First-principles data

PBE+D3(BJ) predicts that ordered BiSbS1.5Se1.5 in R3m (+0.5% uniaxial strain along [1-100]) has a lattice constant a of 4.029 Å, a lattice constant c of 55.49 Å, a density of 6.373 g/cm³, a mean distance to the nearest neighbour of 2.785 Å, a shortest distance from S to its first shell of neighbours of 2.684 Å and a longest distance from S to its first shell of neighbours of 2.737 Å.
DFT-PBEsol predicts that HfVO4 (hafnium vanadium oxide) in Cmmm (+0.75% uniaxial strain along [001]) has a lattice constant a of 6.504 Å, a lattice constant b of 6.576 Å, a lattice constant c of 3.103 Å, a density of 7.342 g/cm³, a mean distance to the nearest neighbour of 1.951 Å and a shortest distance from V to its first shell of neighbours of 1.906 Å.
DFT-PBE gives Sc3Al2N5 in C2/m a lattice constant a of 10.24 Å, a lattice constant b of 3.093 Å, a lattice constant c of 7.555 Å, a density of 4.136 g/cm³, a mean distance to the nearest neighbour of 2.113 Å and a β of the conventional cell of 119.6 °.
DFT-PBEsol predicts that Sb2RuAlO6 in C2/m (at 6 GPa) has a lattice constant a of 5.688 Å, a lattice constant b of 5.259 Å, a lattice constant c of 7.504 Å, a density of 6.931 g/cm³, a mean distance to the nearest neighbour of 1.924 Å and a shortest distance from Al to its first shell of neighbours of 1.812 Å.
DFT-PBE gives ordered SrZrS0.5Se2.5 in Amm2 a lattice constant a of 6.373 Å, a lattice constant b of 7.070 Å, a lattice constant c of 12.38 Å, a density of 4.673 g/cm³ and a mean distance to the nearest neighbour of 2.749 Å.
DFT-r2SCAN gives Ag3Zn3Sn2 in Pmm2 a lattice constant a of 4.423 Å, a lattice constant b of 5.874 Å, a lattice constant c of 5.763 Å, a density of 8.398 g/cm³ and a mean distance to the nearest neighbour of 2.794 Å.
rev-vdW-DF2 predicts that h-BN (-1.5% uniaxial strain along [0001]) has a lattice constant a of 2.510 Å, a lattice constant c of 6.449 Å, a density of 2.342 g/cm³, a mean distance to the nearest neighbour of 1.449 Å, a shortest distance from N to its first shell of neighbours of 1.449 Å and a longest distance from N to its first shell of neighbours of 1.449 Å. When unstrained BN (hexagonal (h-BN), P63/mmc) is measured, a = 2.504, c = 6.66 Å. When unstrained BN (layered, graphite-like, P63/mmc) is measured, the density is 2.25 g/cm³.
DFT-PBEsol predicts that ordered Sn0.25Ge0.75 in R3m (-1% uniaxial strain along [0001]) has a lattice constant a of 4.182 Å, a lattice constant c of 20.29 Å, a density of 5.456 g/cm³, a mean distance to the nearest neighbour of 2.504 Å, a shortest distance from Sn to its first shell of neighbours of 2.590 Å and a longest distance from Sn to its first shell of neighbours of 2.632 Å.
DFT-PBE gives Ti2ZrMoSi4 (titanium zirconium molybdenum silicide) in Pm (+1.2% uniaxial strain along [100]) a lattice constant a of 5.121 Å, a lattice constant b of 3.693 Å, a lattice constant c of 6.557 Å, a density of 5.295 g/cm³, a mean distance to the nearest neighbour of 2.510 Å and a shortest distance from Si to its first shell of neighbours of 2.404 Å.
DFT-PBEsol predicts that intermetallic PtNiAgCu5 in Pmm2 (+0.75% uniaxial strain along [001]) has a lattice constant a of 3.582 Å, a lattice constant b of 3.722 Å, a lattice constant c of 7.433 Å, a density of 11.38 g/cm³, a mean distance to the nearest neighbour of 2.521 Å and a shortest distance from Ag to its first shell of neighbours of 2.583 Å.
DFT-PBEsol gives Ba2ScNbO6 in P4/mmm a lattice constant a of 4.092 Å, a lattice constant c of 8.251 Å, a density of 6.112 g/cm³ and a mean distance to the nearest neighbour of 2.162 Å.
DFT (LDA) predicts that TaVCrC (tantalum vanadium chromium carbide) in P-3m1 (at 6 GPa) has a lattice constant a of 2.919 Å, a lattice constant c of 12.46 Å, a density of 10.69 g/cm³, a mean distance to the nearest neighbour of 2.177 Å, a shortest distance from Ta to its first shell of neighbours of 2.144 Å and a longest distance from Ta to its first shell of neighbours of 2.144 Å.